{"formula": "CH3* → CH2* + H* on the Al-terminated D0₂₃ ZrAl3(110) surface", "xc": "r2SCAN+rVV10//rev-vdW-DF2", "remark": "not checked against measurements", "Δ_rE for separately adsorbed species [eV]": -0.21}
{"formula": "amorphous Al3O3N", "case": "reaction Al-O + NH3 → Al-NH2 + H-O of one molecule with one Al-O bond, at one 1.98 Å bond picked for a low transition state, with the attacked Al bonded to 4 O and 1 N, and the leaving O to 3 Al at angles of 89° and 138° to the bond", "xc": "rev-vdW-DF2 on r2SCAN+rVV10 geometries", "remark": "the same calculation in r2SCAN+rVV10 missed its lab check on reaction energies; a learned potential made the glass; other bonds change too; the search is unsure in glasses with a metal; the attacked bond doesn't fully break", "energy of reaction from the separated gas molecule and glass, negative when energetically favored [eV]": 0.77}
{"formula": "slab of Si(110) whose top-layer atoms are each capped with one H", "case": "etch step (*Si)SiH3 + *Si-H → *Si-*Si + SiH4(g) (SiH4 leaving, with a neighbour's H; once the site has reacted with 2 H2), 1.25 nm² surface cell", "xc": "RPBE//r2SCAN+rVV10", "remark": "r2SCAN+rVV10 missed its lab check on desorption; may include the relief of strain in an etched pit", "reaction energy ΔE with the products at infinite separation [eV]": -0.87, "desorption energy of the gas-phase product [eV]": -0.24}
{"formula": "reaction Si3H8* → SiH3SiH2* + SiH3* on Si-terminated C54-TiSi2(111) precovered with 1.7 C6H6 per nm²", "case": "surface cell area 1.82 nm²", "xc": "rev-vdW-DF2", "remark": "not checked against measurements; a pose with a barely broken bond is lower; an adsorbed state may be short-lived; it may split as it lands", "Δ_rE for separately adsorbed species [eV]": -0.59}
{"formula": "decomposition of SiH2Cl2* to SiH2Cl* and Cl* on the Sc/Si-terminated (010) surface of ScSi indexed with c < a < b", "xc": "RPBE//rev-vdW-DF2", "remark": "not checked against measurements", "Δ_rE for separately adsorbed species [eV]": -0.76}
{"formula": "a-SnO2", "case": "reaction Sn-O + H2 → Sn-H + H-O of one molecule with one Sn-O bond, lowest obtained in a survey of bonds of the same type", "xc": "rev-vdW-DF2 on r2SCAN+rVV10 geometries", "remark": "the same calculation in r2SCAN+rVV10 missed its lab check on reaction energies; a learned potential made the glass; the search is unsure in glasses with a metal; reducing the cations instead may be far more favourable; the attacked bond doesn't fully break", "energy of reaction from the separated gas molecule and glass, negative when energetically favored [eV]": -0.67}
{"formula": "a-SiOₓ (x = 1.5, Si44O66 model)", "case": "reaction Si-O + NH3 → Si-NH2 + H-O of one molecule with one Si-O bond, 3 typical bonds, averaged", "xc": "rev-vdW-DF2 on r2SCAN+rVV10 geometries", "remark": "the same calculation in r2SCAN+rVV10 missed its lab check on reaction energies; the glass is a bond-switching model", "energy of reaction from the separated gas molecule and glass, negative when energetically favored [eV]": 1.05}
{"formula": "(101)-oriented alpha-cristobalite SiO2 with a silanol number of 4.9 OH/nm2 (all single silanols)", "case": "reaction O-SiH2Me* + O → O-SiH2(CH2)* + OH (hydrogen abstraction by a radical; following O-H* + SiH3Me → O-SiH2Me* + H2; the grafted Si is bonded to one O of the surface), 1.63 nm² supercell", "xc": "r2SCAN+rVV10", "remark": "not checked against measurements", "final-state energy with the by-product desorbed, referenced to the isolated reactants [eV]": -0.18}